Compound	Space group	Functional	Result
ErMo(CN)8·4H2O	P4/nmm	r2SCAN+rVV10	Er 5d orbital occupancy per atom 1.2; band center ε_5d − E_VBM of occupied Er states -3.78 eV; Mo 4d orbital occupancy per atom 4.7; band center ε_4d − E_VBM of occupied Mo states -4.04 eV; C 2p orbital occupancy per atom 2.5; band center ε_2p − E_VBM of occupied C states -3.11 eV
AuRhTa	Imm2	r2SCAN meta-GGA	Ta 5d orbital occupancy per atom 3.9; band center ε_5d − EF of occupied Ta states -3.27 eV; Rh 4d orbital occupancy per atom 8.3; band center ε_4d − EF of occupied Rh states -2.92 eV; Au 5d orbital occupancy per atom 9.5; band center ε_5d − EF of occupied Au states -5.59 eV